Simulation summary

Calculations on aqueous-phase scission of the gallium–arsenic bond in Ga(OH)$_2$(H$_2$O)-AsH$_2$ (a molecular model for GaAs) by HF (1 further explicit water, etchant at 1 mol/L, a path on which the metal first binds the new group) with ωB97M-V/SMD//B3LYP-D4 (remark: this method missed its lab check; includes the metal's uptake of water; the metal may hold too few waters) yield a ΔE$_{elec}$ of the reactant complex vs. separated reactants of -51.8 kJ/mol, an electronic energy of TS1 (Ga–F bond formation and 2 H transfers) relative to the separated reactants of -17.4 kJ/mol, an electronic energy ΔE of intermediate 1 (bond unbroken, new ligand other than H₂O on the metal centre) with respect to the free reactants of -78.0 kJ/mol, an E$_{el}$(TS2, 3 H transfers) − E$_{el}$(separated reactants) of 9.7 kJ/mol, an electronic energy change from separated reactants to the second intermediate, in which the metal has gained a ligand other than water and the bond is still intact of -41.0 kJ/mol and an electronic energy change from the separated reactants to transition state 3 (Ga-As bond dissociation) of -46.7 kJ/mol. Calculations on a Zn atom (bonded to 4 O; 3.33 Å from the defect) at an O vacancy with one H 3.7 Å away (charge +1; as H on metal; the missing O was bonded to 3 In and 2 Zn; the metals nearest to the vacant site are Zn at 2.2 Å, In at 2.2 Å, In at 2.3 Å, In at 2.5 Å and Zn at 2.5 Å) in In-Ga-Zn oxide (amorphous, 2:1:3 metal atomic ratio) with HSE06 on r2SCAN geometries (remark: such values missed their lab check; a learned potential made the glass) yield a ⁶⁷Zn NQCC (C_Q) of 16.8 MHz.